Computed values

We ran DFT-r2SCAN on a near-interfacial O vacancy with incorporated hydrogen and fluorine in the all-amorphous SiO₂/InGaZnO₄ heterostructure (model no. 2) (at a depth of 5.7 Å in amorphous SiO₂ from interface 1) (remark: one site in one model; not checked against measurements) and found that its passivation reaction energy (negative if exothermic) exchanging atoms with H₂ molecules and F₂ molecules, Fermi level at mid-gap of amorphous InGaZnO₄ is -5.02 eV and its passivation reaction energy (negative if exothermic) from HF (Fermi level at mid-gap of amorphous InGaZnO4) is -2.20 eV.